Computed values

formula	space group	system	theory	remark	result
isolated slab with 8 metal-atom layers built from bulk P21/c ZrO2 in the (110) orientation	-	at -3% biaxial strain, bare	LDA on r2SCAN+rVV10 geometries	not checked against measurements	surface energy per unit area (mean of both faces, relative to the equally strained crystal) 1.72 J/m²; total energy minus that of the strain-free bulk P21/c structure 510.2 meV per cation; bulk energy difference ΔE (equally strained parent crystal minus unstrained monoclinic P21/c) 25.1 meV per cation; absolute vacuum-level difference between the two surfaces 0.00 eV
a free-standing (-101) film of 10 cation layers cut from monoclinic (P21/c) HfO2	-	bare	r2SCAN on r2SCAN+rVV10 geometries	not checked against measurements	surface energy per unit area (mean of both faces) 1.61 J/m²; energy above the bulk monoclinic (P21/c) polymorph 349.7 meV per cation; absolute vacuum-level difference between the two surfaces 0.01 eV
a free-standing (101) film of 8 cation layers cut from polar orthorhombic (Pca21) Hf0.5Zr0.5O2	-	polar axis c, Hf and Zr in alternate planes, at -3% biaxial strain, with 1 × (OH⁻ added on the positive face and H⁺ added on the negative face) per 35 Å² cell	HSE06 on r2SCAN+rVV10 geometries	not checked against measurements	surface energy per unit area (mean of both faces, relative to the equally strained crystal and free H2O at 0 K) 1.07 J/m²; energy relative to the bulk monoclinic (P21/c) phase without strain and free H2O at 0 K 433.9 meV per cation; bulk energy difference ΔE (equally strained parent crystal minus unstrained monoclinic P21/c) 144.8 meV per cation
a free-standing (100) film of 6 cation layers cut from brookite (Pbca) TiO2	-	indexed on a 9.2 × 5.4 × 5.1 Å cell, with 1 HF taken up on each face per 28 Å² cell	r2SCAN+rVV10	not checked against measurements	surface energy per unit area (mean of both faces, relative to the crystal and free HF at 0 K) 0.35 J/m²; average adsorption energy E_ads per HF molecule, referenced to the clean slab (negative if favourable) -1.783 eV
CuAl	C2/m	(100) surface, outer planes as cut: Cu/Al/Al/Cu at depths of 0.0/0.1/0.5/1.3 Å, axes: 12.1 × 4.1 × 6.9 Å	RPBE//rev-vdW-DF2	not checked against measurements	surface energy per unit area 1.23 J/m²
W	Im-3m	(5 5 -2) surface, unreconstructed, vicinal to (110)	RPBE on rescaled PBEsol geometries	not checked against measurements	surface energy per unit area 3.38 J/m²
hexagonal Pd2Si	P-62m	(20-21)-oriented surface, outer planes as cut: Pd/Pd2Si/Si/Pd at depths of 0.0/0.1/0.4/0.5 Å	optB88-vdW//rev-vdW-DF2	not checked against measurements	surface energy per unit area (at mid-range chemical potentials) 1.73 J/m²
orthorhombic RhSi	Pnma	(101)-oriented surface, outer planes as cut: Si/Rh2/Rh2/Si at depths of 0.0/0.2/1.9/2.2 Å, axes: 5.6 × 3.1 × 6.4 Å	RPBE//rev-vdW-DF2	not checked against measurements	surface energy per unit area (at mid-range chemical potentials) 2.27 J/m²
free-standing (11-20) film of 5 cation layers cut from hexagonal (P-3m1) La2O3	-	indexed on a 3.9 × 3.9 × 6.1 Å cell, bare	one-shot HSE06 on r2SCAN+rVV10 orbitals and geometries	not checked against measurements	surface energy per unit area (mean of both faces) 1.04 J/m²; energy relative to the bulk hexagonal (P-3m1) phase 538.4 meV per cation
a free-standing (110) film of 10 cation layers cut from rock salt (Fm-3m) MgO	-	2×2 cell, with 5 HF taken up on each face per 50 Å² cell	r2SCAN on r2SCAN+rVV10 geometries	not checked against measurements	surface energy per unit area (mean of both faces, relative to the crystal and free HF at 0 K) -1.80 J/m²; energy relative to the bulk rock salt (Fm-3m) phase and free HF at 0 K -277.9 meV per cation; average adsorption energy E_ads per HF molecule, referenced to the clean slab (negative if favourable) -2.670 eV
hexagonal VSi2	P6_222	(10-13)-oriented surface, outer planes as cut: V2/Si/Si2/V at depths of 0.0/0.3/0.6/0.9 Å	optB88-vdW//rev-vdW-DF2	not checked against measurements	surface energy per unit area (at mid-range chemical potentials) 2.66 J/m²
trigonal Ni2Al3	P-3m1	(0001)-oriented surface, outer planes as cut: Al/Al/Ni/Al at depths of 0.0/1.4/2.5/3.2 Å, axes: 4.0 × 4.0 × 4.9 Å	r2SCAN+rVV10//rev-vdW-DF2	not checked against measurements	surface energy per unit area (at mid-range chemical potentials) 2.43 J/m²
orthorhombic Rh2Si	Pnma	(111)-oriented surface, outer planes as cut: Si/Si/Rh/Rh at depths of 0.0/0.2/0.3/0.5 Å, axes: 5.5 × 3.9 × 7.4 Å	optB88-vdW//rev-vdW-DF2	not checked against measurements	surface energy per unit area (at mid-range chemical potentials) 2.10 J/m²
cubic PdAl	P2_13	(110)-oriented surface, outer planes as cut: Pd/Pd/AlPd/Al at depths of 0.0/0.3/1.0/1.7 Å	rev-vdW-DF2	not checked against measurements	surface energy per unit area (at mid-range chemical potentials) 2.11 J/m²; surface energy per unit area (Al-poor limit) 1.89 J/m²; surface energy per unit area (Al-rich limit) 2.32 J/m²
free-standing (110) film of 12 cation layers cut from zinc blende (F-43m) AlN	-	indexed on a 4.4 × 4.4 × 4.4 Å cell, bare	HSE06 on r2SCAN+rVV10 geometries	not checked against measurements	surface energy per unit area (mean of both faces) 2.45 J/m²; ΔE vs. bulk WZ (P63mc) 395.0 meV per cation; energy of the crystal that it was cut from relative to the bulk wurtzite (P63mc) phase 51.5 meV per cation; absolute vacuum-level difference between the two surfaces 0.00 eV
C2/m β-Ga2O3 as a free-standing (-201) film of 6 cation layers	-	indexed on a 12.2 × 3.0 × 5.8 Å cell, in-plane lattice relaxed, with areas as cut, bare	r2SCAN+rVV10	not checked against measurements	surface energy per unit area (mean of both faces) 1.28 J/m²; energy relative to the bulk β (C2/m) phase 297.6 meV per cation; absolute vacuum-level difference between the two surfaces 0.00 eV
NiSi2	-	(335)-oriented surface, fluorite structure, unreconstructed, terrace ending in a whole Si-Ni-Si layer, vicinal to (111), lowest-energy edge termination in PBEsol at midway chemical potentials, whose least coordinated atom is Si with 5 neighbours, stoichiometric	LDA on rescaled PBEsol geometries	not checked against measurements	surface energy per unit area 1.51 J/m²
free-standing rutile (P42/mnm) SnO2(101) slab with 6 cation layers	-	with 3 HF taken up on each face per 27 Å² cell	one-shot HSE06 on r2SCAN+rVV10 orbitals and geometries	not checked against measurements	surface energy per unit area (mean of both faces, relative to the crystal and free HF at 0 K) -0.87 J/m²; energy relative to bulk rutile (P42/mnm) and isolated HF at 0 K -246.5 meV per cation; average adsorption energy E_ads per HF molecule, referenced to the clean slab (negative if favourable) -1.421 eV
orthorhombic TiSi2	Fddd	(100)-oriented surface, axes: 4.8 × 8.3 × 8.5 Å	rev-vdW-DF2	not checked against measurements	surface energy per unit area 2.28 J/m²